Computed values

Crystal & Functional & Remark & Reaction energy (each species adsorbed separately) [eV] \\
\hline
ligand dissociation step on Al-terminated gamma-TiAl(110) (Al(N(CH3)2)(CH3)2* → Al(CH3)2* + N(CH3)2*) & r2SCAN+rVV10//rev-vdW-DF2 & this method puts whole depositions too far uphill; the slab's lower magnetic state isn't used & 0.52 \\
dissociation of adsorbed SiF2I2 into adsorbed SiFI2 and F on the Co/Si-terminated CoSi(100) surface & rev-vdW-DF2 & not checked against measurements & -1.09 \\
CCCC* → CCC* + C* on Al/Rh-terminated RhAl(110) & optB88-vdW//rev-vdW-DF2 & not checked against measurements & 1.29 \\
dissociation step *CNH → *NH + *C on the (110) facet of Mo & r2SCAN+rVV10//rev-vdW-DF2 & not checked against measurements & -1.14 \\